{"compound": "Hf1 N4 Ti4", "space_group": "I4/m", "method": "r²SCAN", "ρ_calc [g/cm³]": 7.18, "decomposition energy (negative if stable) [meV per atom]": 47, "crystal binding energy relative to isolated atoms [eV atom⁻¹]": 6.68, "DOS at the Fermi level [per eV per atom]": 0.48}
{"compound": "silver metasilicate (Ag2SiO3)", "space_group": "P212121", "method": "r²SCAN", "ρ_calc [g/cm³]": 6.01, "decomposition energy (negative if stable) [meV per atom]": 13, "crystal binding energy relative to isolated atoms [eV atom⁻¹]": 4.71, "measured": "density 6070 kg/m³ (orthorhombic)"}
{"compound": "Al2 Hf5 N3", "space_group": "R-3m", "method": "r²SCAN", "ρ_calc [g/cm³]": 11.09, "decomposition energy (negative if stable) [meV per atom]": 33, "crystal binding energy relative to isolated atoms [eV atom⁻¹]": 6.65, "DOS at the Fermi level [per eV per atom]": 0.34}
{"compound": "Co2Ru3Ga3", "space_group": "R3m", "method": "r²SCAN", "ρ_calc [g/cm³]": 9.99, "decomposition energy (negative if stable) [meV per atom]": 125, "crystal binding energy relative to isolated atoms [eV atom⁻¹]": 4.73, "DOS at the Fermi level [per eV per atom]": 0.21}
{"compound": "N5 Zr6", "space_group": "C2/m", "method": "r²SCAN", "ρ_calc [g/cm³]": 7.06, "decomposition energy (negative if stable) [meV per atom]": 0, "crystal binding energy relative to isolated atoms [eV atom⁻¹]": 7.08, "DOS at the Fermi level [per eV per atom]": 0.38}
{"compound": "Cs2MgSn", "space_group": "Cmcm", "method": "r²SCAN", "ρ_calc [g/cm³]": 3.53, "decomposition energy (negative if stable) [meV per atom]": -27, "crystal binding energy relative to isolated atoms [eV atom⁻¹]": 1.83}
{"compound": "alpha-NaFeO2-type SrHfN2", "method": "r2SCAN+rVV10", "ρ_calc [g/cm³]": 8.63, "decomposition energy (negative if stable) [meV per atom]": 5, "crystal binding energy relative to isolated atoms [eV atom⁻¹]": 6.23}
{"compound": "molybdenum mononitride (MoN)", "space_group": "P63/mmc", "method": "r²SCAN", "ρ_calc [g/cm³]": 9.14, "crystal binding energy relative to isolated atoms [eV atom⁻¹]": 5.71, "DOS at the Fermi level [per eV per atom]": 0.34, "measured": "MoN (hexagonal): density 9.18 g/cm³ (theoretical (full) density)"}